DFT results

1. cleavage of the Si–O bond in Si(OH)3-OH by aqueous NH3, with 3 extra explicit water molecules and 1 M etchant, via an associative route: LC-ωPBE-D3(BJ)/SMD//B3LYP-D4 (remark: this method missed its lab check; in ωB97M-V/SMD it lies below a neighboring minimum, so is no barrier from that side) free energy of the second transition state (2 hydrogen transfers) with respect to the isolated reactants at 25 °C 101.1 kJ/mol, ΔG‡ for Si-O cleavage with H transfer via TS3 measured from the separated reactants at 25 °C 107.8 kJ/mol
2. the aqueous cleavage of the Si-Br bond of Si(SiH3)3-Br (a cluster model of silicon after a halogen's etch) by HF, 1 further explicit water, etchant at 1 mol/L, associative path: ωB97M-V/C-PCM//B3LYP-D4 (remark: this method missed its lab check; no saddle was found, so a constrained structure stands in for it) ΔG of TS2 vs. separated reactants (Si–Br cleavage, 25 °C) 88.8 kJ/mol
3. aqueous-phase Si–Cl hydrolysis of SiCl(OH)2-Cl by H2O, associative route in pure H₂O, 3 explicit waters in addition to the reactants: ωB97M-V/SMD//B3LYP-D4 (remark: this method missed its lab check; a structure keeps a stray imaginary mode) ΔG‡ of the second TS (Si–Cl scission with H transfer, 25 °C) measured from the separated reactants 21.1 kJ/mol
4. aqueous cleavage of the Si-N bond of Si(NH2)2F-NHSiH3 (a cluster model of silicon nitride) by H2O2 (keeping its O-O bond), with 3 extra explicit water molecules and 1 M etchant, via an associative route: LC-ωPBE-D3(BJ)/SMD//B3LYP-D4 (remark: this method missed its lab check; in ωB97M-V/SMD it lies below a neighboring minimum, so is no barrier from that side; a structure keeps a stray imaginary mode) Gibbs free energy of the second transition state (H transfer) relative to the separated reactants at 25 °C 42.5 kJ/mol
5. the aqueous cleavage of the P-F bond of [PH(O)2-F]⁻ by acid hydrolysis with H3O⁺, 3 further explicit waters, etchant at 1 mol/L, associative path: LC-ωPBE-D3(BJ)/SMD//B3LYP-D4 (remark: this method missed its lab check; in ωB97M-V/SMD it lies below a neighboring minimum, so is no barrier from that side; probably too high, as the hydronium must stay beside the bond) Gibbs free energy of the second transition state (H transfer) relative to the separated reactants at 25 °C 73.1 kJ/mol
6. aqueous cleavage of the Si-O bond of Si(OH)3-OAl(OH)3⁻ (a cluster model of a silicate of Al) by HF with H3O⁺, 3 extra explicit H2O, [preassociated etchant] = 1 M, associative mechanism: r²SCAN-D4/SMD//B3LYP-D4 (remark: this method missed its lab check; in ωB97M-V/SMD it lies below a neighboring minimum, so is no barrier from that side; includes the metal's uptake of water; the metal may hold too few waters; forms with a further bridge, which can be much lower, were left out) free energy of the second transition state (2 hydrogen transfers) with respect to the isolated reactants at 25 °C -15.2 kJ/mol, fourth transition-state free energy with respect to infinitely separated reactants (hydrogen transfer, 25 °C) -11.8 kJ/mol
7. cleavage of the Si–O bond in Si(OH)3-OH by aqueous HF, with 2 extra explicit water molecules and 1 M etchant, via an associative route: ωB97M-V/C-PCM//B3LYP-D4 (remark: this method missed its lab check; in ωB97M-V/SMD it lies below a neighboring minimum, so is no barrier from that side) free energy of the second transition state (2 hydrogen transfers) with respect to the isolated reactants at 25 °C 61.8 kJ/mol
8. Si-O bond breaking by H2O, with assistance from HF, in the water-solvated Si(OH)3-OSiH3 cluster model of SiO2, with 3 extra explicit water molecules and 1 M etchant, via an associative route: r²SCAN-D4/SMD//B3LYP-D4 (remark: this method missed its lab check; in ωB97M-V/SMD it lies below a neighboring minimum, so is no barrier from that side) Gibbs free energy of the second transition state (H transfer) relative to the separated reactants at 25 °C 69.0 kJ/mol, free energy of the H-transfer transition state TS3 relative to the isolated reactants at 25 °C 70.4 kJ/mol, G(TS4) − G(separated reactants) for Si-O cleavage at 25 °C 76.5 kJ/mol
9. aqueous cleavage of the Si-N bond of Si(OH)3-N(SiH3)2 (a cluster model of silicon nitride) by HO2⁻ (keeping its O-O bond), with 3 extra explicit water molecules and 1 M etchant, via an associative route: r²SCAN-D4/SMD//B3LYP-D4 (remark: this method missed its lab check; in ωB97M-V/SMD it lies below a neighboring minimum, so is no barrier from that side) Gibbs free energy of the second transition state (H transfer) relative to the separated reactants at 25 °C 34.1 kJ/mol, Gibbs energy ΔG of the Si–N bond-breaking transition state TS3 at 25 °C referenced to infinitely separated reactants 44.1 kJ/mol
10. aqueous reaction of HF plus H3O⁺ with SiF3-OB(OH)2 (a cluster representing borosilicate glass) that breaks the Si-O bond, 3 extra explicit H2O, [preassociated etchant] = 1 M, associative mechanism: ωB97M-V/C-PCM//B3LYP-D4 (remark: this method missed its lab check; a structure keeps a stray imaginary mode) ΔG(separated reactants → TS2) for Si–O bond formation with transfer of H at 25 °C 43.1 kJ/mol
11. acid hydrolysis of the Si-N bond in the silicon oxynitride cluster model Si(OSiH3)(NH2)2-NHSiH3 by aqueous H3O⁺, with 3 extra explicit water molecules and 1 M etchant, via an associative route: ωB97M-V/SMD//B3LYP-D4 (remark: this method missed its lab check; in ωB97M-V/SMD it lies below a neighboring minimum, so is no barrier from that side) Gibbs free energy of the second transition state (H transfer) relative to the separated reactants at 25 °C -1.8 kJ/mol, Gibbs energy ΔG of transition state 3 (involving 2 hydrogen transfers) at 25 °C referenced to the reactants at infinite separation -1.2 kJ/mol
12. aqueous-phase Y–O bond scission by HF + H3O⁺ in the Y2O3 model cluster Y(OH)F(H2O)-OY(OH)2(H2O), 3 additional explicit water molecules, 1 M preassociated etchant, incoming ligand binds to the metal first: ωB97M-V/C-PCM//B3LYP-D4 (remark: this method missed its lab check; in ωB97M-V/SMD it lies below a neighboring minimum, so is no barrier from that side; includes the metal's uptake of water; the metal may hold too few waters; forms with a further bridge, which can be much lower, were left out) ΔG of TS2 vs. separated reactants (Y–O cleavage, 25 °C) -233.1 kJ/mol
13. aqueous cleavage of the B-O bond of B(OH)2-OSi(OH)3 (a cluster model of borosilicate glass) by acetic acid, with 3 extra explicit water molecules and 1 M etchant, via an associative route: ωB97M-V/SMD//B3LYP-D4 (remark: this method missed its lab check; in ωB97M-V/SMD it lies below a neighboring minimum, so is no barrier from that side) Gibbs free energy of the second transition state (H transfer) relative to the separated reactants at 25 °C 52.9 kJ/mol
14. Si–Si bond-breaking reaction of F⁻ with SiH2(OH)-Si(SiH3)2GeH3, a cluster model for SiGe, in water, with 3 extra explicit water molecules and 1 M etchant, via an associative route: ωB97M-V/C-PCM//B3LYP-D4 (remark: this method missed its lab check; in ωB97M-V/SMD it lies below a neighboring minimum, so is no barrier from that side; the vibrations don't confirm a saddle) ΔG(TS2, Si–Si cleavage) vs. separated reactants at 25 °C 17.8 kJ/mol
15. cleavage of the Si–O bond in Si(OH)2F-OH by aqueous HF, with 3 extra explicit water molecules and 1 M etchant, via an associative route: r²SCAN-D4/SMD//B3LYP-D4 (remark: this method missed its lab check; in ωB97M-V/SMD it lies below a neighboring minimum, so is no barrier from that side) Gibbs free energy of the second transition state (H transfer) relative to the separated reactants at 25 °C 10.2 kJ/mol
16. aqueous oxidation of the Si-C bond of Si(OH)3-CH3 (a cluster model of a low-k organosilicate) by H2O2 with F⁻, 3 additional explicit water molecules, 1 M preassociated etchant, stepwise oxidation: ωB97M-V/SMD//B3LYP-D4 (remark: this method missed its lab check; probably too high, as this functional overestimates saddles with a long O-O bond) Gibbs energy of the second transition state relative to the separated reactants (C-O forms, Si-C breaks, O-O breaks and H transfer, 25 °C) 166.7 kJ/mol
17. Si–Cl bond-breaking reaction in water between NH3 and the Si(SiH3)3–Cl cluster model of halogen-etched Si, with 3 extra explicit water molecules and 1 M etchant, via an associative route: LC-ωPBE-D3(BJ)/SMD//B3LYP-D4 (remark: this method missed its lab check; no saddle was found, so a constrained structure stands in for it) ΔG of TS2 vs. separated reactants (Si–Cl cleavage, 25 °C) 47.3 kJ/mol
18. HF2⁻ attack in aqueous solution that breaks the Si–Si bond of SiF-Si below the dimer of a nine-atom Si(100) cluster passivated with hydrogen, with 3 extra explicit water molecules and 1 M etchant, via an associative route: ωB97M-V/SMD//B3LYP-D4 (remark: this method missed its lab check; no saddle was found, so a constrained structure stands in for it; in ωB97M-V/SMD it lies below a neighboring minimum, so is no barrier from that side) ΔG(TS2, Si–Si cleavage) vs. separated reactants at 25 °C 54.9 kJ/mol
19. scission by HF(aq) with CH3COOH(aq) of the Si–N bond in the Si(NH2)2(OH)-NHSiH3 cluster model of SiN_x, 3 extra explicit H2O, [preassociated etchant] = 1 M, associative mechanism: PBE0-D3(BJ)/SMD//B3LYP-D4 (remark: this method missed its lab check; in ωB97M-V/SMD it lies below a neighboring minimum, so is no barrier from that side) Gibbs free energy of the second transition state (H transfer) relative to the separated reactants at 25 °C -51.4 kJ/mol
20. the aqueous cleavage of the Si-N bond of Si(NHSiH3)(OH)2-NHSiH3 (a cluster model of silicon nitride) by acid hydrolysis with H3O⁺, 3 further explicit waters, etchant at 1 mol/L, associative path: PBE0-D3(BJ)/SMD//B3LYP-D4 (remark: this method missed its lab check; in ωB97M-V/SMD it lies below a neighboring minimum, so is no barrier from that side) Gibbs free energy of the second transition state (H transfer) relative to the separated reactants at 25 °C 32.3 kJ/mol, free energy of the H-transfer transition state TS3 relative to the isolated reactants at 25 °C 39.4 kJ/mol
21. ethylenediamine-promoted Si–Ge bond hydrolysis of the SiGe cluster model SiH2(GeH3)-GeH3 in water, with 3 extra explicit water molecules and 1 M etchant, via an associative route: LC-ωPBE-D3(BJ)/SMD//B3LYP-D4 (remark: this method missed its lab check; no saddle was found, so a constrained structure stands in for it) ΔG of TS2 vs. separated reactants (Si–Ge cleavage, 25 °C) 73.6 kJ/mol
22. H3PO4 attack on a Si(NH2)3-NHSi(CH3)3 cluster representing SiCN with Si–N bond rupture in aqueous medium, with 3 extra explicit water molecules and 1 M etchant, via an associative route: LC-ωPBE-D3(BJ)/SMD//B3LYP-D4 (remark: this method missed its lab check; in ωB97M-V/SMD it lies below a neighboring minimum, so is no barrier from that side) free energy of the second transition state (2 hydrogen transfers) with respect to the isolated reactants at 25 °C -28.4 kJ/mol, free energy of the H-transfer transition state TS3 relative to the isolated reactants at 25 °C -64.4 kJ/mol
23. Si–Br bond-breaking reaction in water between HF and the SiH2(SiH3)–Br cluster model of halogen-etched Si, with 3 extra explicit water molecules and 1 M etchant, via an associative route: ωB97M-V/SMD//B3LYP-D4 (remark: this method missed its lab check; no saddle was found, so a constrained structure stands in for it) ΔG of TS2 vs. separated reactants (Si–Br cleavage, 25 °C) 28.7 kJ/mol
24. Si-O bond breaking by H2O, with assistance from H3PO4, in the water-solvated SiF3-OSiH3 cluster model of SiO2, with 3 extra explicit water molecules and 1 M etchant, via an associative route: ωB97M-V/SMD//B3LYP-D4 (remark: this method missed its lab check; in ωB97M-V/SMD it lies below a neighboring minimum, so is no barrier from that side) Gibbs free energy of the second transition state (H transfer) relative to the separated reactants at 25 °C 17.0 kJ/mol, free energy of the H-transfer transition state TS3 relative to the isolated reactants at 25 °C 26.2 kJ/mol
25. the aqueous cleavage of the Si-N bond of Si(NHSiH3)3-NH2 (a cluster model of silicon nitride) by HF with HCl, 3 further explicit waters, etchant at 1 mol/L, its parts already together, associative path: ωB97M-V/SMD//B3LYP-D4 (remark: this method missed its lab check; in ωB97M-V/SMD it lies below a neighboring minimum, so is no barrier from that side) Gibbs free energy of the second transition state (H transfer) relative to the separated reactants at 25 °C -60.1 kJ/mol
26. Si–Ge bond cleavage in SiH(GeH3)2-GeH3 (a cluster model of SiGe) by HF2⁻ in aqueous solution, with 3 extra explicit water molecules and 1 M etchant, via an associative route: LC-ωPBE-D3(BJ)/SMD//B3LYP-D4 (remark: this method missed its lab check; no saddle was found, so a constrained structure stands in for it) ΔG of TS2 vs. separated reactants (Si–Ge cleavage, 25 °C) 114.8 kJ/mol
27. aqueous cleavage of the Si-N bond of SiCl(OH)2-NHSiH3 (a cluster model of nitride with leftover Cl) by water, associative route in pure H₂O, 3 explicit waters in addition to the reactants: ωB97M-V/C-PCM//B3LYP-D4 (remark: this method missed its lab check; in ωB97M-V/SMD it lies below a neighboring minimum, so is no barrier from that side) Gibbs free energy of the second transition state (H transfer) relative to the separated reactants at 25 °C 54.7 kJ/mol, free energy of the H-transfer transition state TS3 relative to the isolated reactants at 25 °C 55.9 kJ/mol
28. HF attack on a Si(NH2)3-NHSi(CH3)3 cluster representing SiCN with Si–N bond rupture in aqueous medium, with 3 extra explicit water molecules and 1 M etchant, via an associative route: ωB97M-V/C-PCM//B3LYP-D4 (remark: this method missed its lab check; in ωB97M-V/SMD it lies below a neighboring minimum, so is no barrier from that side) Gibbs free energy of the second transition state (H transfer) relative to the separated reactants at 25 °C 5.3 kJ/mol
29. aqueous cleavage of the B-O bond of [B(OH)F2-OSiH3]⁻ (a cluster model of borosilicate glass) by acid hydrolysis with H3O⁺, 3 extra explicit H2O, [etchant] = 1 M, dissociative mechanism: r²SCAN-D4/SMD//B3LYP-D4 (remark: this method missed its lab check; no saddle was found, so a constrained structure stands in for it) Gibbs energy at 25 °C of the second transition state, where the boron–oxygen bond forms, referenced to infinitely separated reactants 49.8 kJ/mol
30. aqueous cleavage of the Si-N bond of Si(OH)-NH at a corner of the cage Si4(NH)6, whose other corners bear H (a cluster model of silicon nitride) by acid hydrolysis with H3O⁺, with 3 extra explicit water molecules and 1 M etchant, via an associative route: ωB97M-V/SMD//B3LYP-D4 (remark: this method missed its lab check; in ωB97M-V/SMD it lies below a neighboring minimum, so is no barrier from that side) ΔG‡ of the second TS (Si–N scission with H transfer, 25 °C) measured from the separated reactants -11.5 kJ/mol
31. the aqueous cleavage of the Si-O bond of Si(OSiH3)2(CH3)-OSiH3 (a cluster model of a low-k organosilicate) by HF, 3 further explicit waters, etchant at 1 mol/L, associative path: LC-ωPBE-D3(BJ)/SMD//B3LYP-D4 (remark: this method missed its lab check; in ωB97M-V/SMD it lies below a neighboring minimum, so is no barrier from that side) ΔG‡ of the second TS (Si–O scission with H transfer, 25 °C) measured from the separated reactants 64.4 kJ/mol
32. aqueous cleavage of the B-O bond of [B(OH)F2-OSiH3]⁻ (a cluster model of borosilicate glass) by HF, 3 extra explicit H2O, [etchant] = 1 M, dissociative mechanism: PBE0-D3(BJ)/SMD//B3LYP-D4 (remark: this method missed its lab check; no saddle was found, so a constrained structure stands in for it) Gibbs energy at 25 °C of the second transition state, where the boron–fluorine bond forms, referenced to infinitely separated reactants 71.1 kJ/mol